Simulation summary

Q: What does r2SCAN+U give for hematite (Fe₂O₃)?
A: The modulus of elasticity in shear is 93 GPa and the Young's modulus of elasticity is 243 GPa.
As measured, Fe2O3 (R-3c) has a shear modulus of 91 GPa and a Young's modulus of 275 GPa (hematite).

Q: What does r²SCAN give for NiSeO₄ (space group Cmcm)?
A: The modulus of elasticity in shear is 50 GPa and the Young's modulus of elasticity is 126 GPa.

Task: estimate the r2SCAN+rVV10 result for Ag2MgGeTe4 (space group I-4).
Answer: modulus of elasticity in shear 13 GPa and Young's modulus of elasticity 36 GPa

Task: estimate the r²SCAN result for KInW₂O₈ (space group P3̄m1).
Answer: modulus of elasticity in shear 18 GPa and Young's modulus of elasticity 47 GPa

Task: estimate the r²SCAN result for SrZrO3 (space group Pnma).
Answer: modulus of elasticity in shear 90 GPa and Young's modulus of elasticity 227 GPa
In the lab, it shows a Young's modulus of 170 GPa (perovskite).

Q: What does r²SCAN give for spinel MgRh2O4 (space group Fd-3m)?
A: The modulus of elasticity in shear is 58 GPa and the Young's modulus of elasticity is 157 GPa.

Task: estimate the r2SCAN+D4 result for Ag₁₃Cd₃ (space group Amm2).
Answer: modulus of elasticity in shear 28 GPa and Young's modulus of elasticity 78 GPa

Q: What does r2SCAN+rVV10 give for Sc₃SiTe₂ (space group C2/m)?
A: The modulus of elasticity in shear is 46 GPa and the Young's modulus of elasticity is 114 GPa.

Q: What does r²SCAN give for HfTi₂N₂ (space group Immm)?
A: The modulus of elasticity in shear is 141 GPa and the Young's modulus of elasticity is 347 GPa.

Task: estimate the r²SCAN result for Cu₂HfTe₃ (space group C2/m).
Answer: modulus of elasticity in shear 26 GPa and Young's modulus of elasticity 66 GPa

Q: What does r²SCAN give for GdGaO₃ (space group Pnma)?
A: The modulus of elasticity in shear is 91 GPa and the Young's modulus of elasticity is 235 GPa.

Task: estimate the r²SCAN result for La₃Pt₄In₇ (space group C2/m).
Answer: modulus of elasticity in shear 28 GPa and Young's modulus of elasticity 76 GPa

Q: What does r²SCAN give for Mn₂VO₅ (space group Pnma)?
A: The modulus of elasticity in shear is 49 GPa and the Young's modulus of elasticity is 131 GPa.

Task: estimate the r2SCAN+rVV10 result for CaPdIn (space group P6̄2m).
Answer: modulus of elasticity in shear 23 GPa and Young's modulus of elasticity 61 GPa

Q: What does r²SCAN give for Dy₂Fe₅B₄ (space group Fmmm)?
A: The modulus of elasticity in shear is 91 GPa and the Young's modulus of elasticity is 231 GPa.

Q: What does r²SCAN give for BaLa2PdO5 (space group P4/mbm)?
A: The modulus of elasticity in shear is 52 GPa and the Young's modulus of elasticity is 137 GPa.

Q: What does r²SCAN give for Ba2LuO4 (space group I4/mmm)?
A: The modulus of elasticity in shear is 47 GPa and the Young's modulus of elasticity is 122 GPa.

Q: What does r²SCAN give for AgIn5Se8 (space group P-42m)?
A: The modulus of elasticity in shear is 15 GPa and the Young's modulus of elasticity is 37 GPa.

Task: estimate the r²SCAN result for Sc₄Bi₃Se (space group Cmmm).
Answer: modulus of elasticity in shear 41 GPa and Young's modulus of elasticity 101 GPa

Q: What does r²SCAN give for RaAs₈ (space group P1̄)?
A: The modulus of elasticity in shear is 18 GPa and the Young's modulus of elasticity is 46 GPa.

Task: estimate the r2SCAN+rVV10 result for AgMg₂AlSe₄ (space group I4̄2m).
Answer: modulus of elasticity in shear 17 GPa and Young's modulus of elasticity 47 GPa

Task: estimate the r2SCAN+rVV10 result for HfNiBi (space group F4̄3m).
Answer: modulus of elasticity in shear 42 GPa and Young's modulus of elasticity 113 GPa

Task: estimate the r²SCAN result for VFe₆Ge (space group P4/mmm).
Answer: modulus of elasticity in shear 59 GPa and Young's modulus of elasticity 154 GPa

Q: What does r²SCAN give for Mn₅O₈ (space group C2/m)?
A: The modulus of elasticity in shear is 59 GPa and the Young's modulus of elasticity is 158 GPa.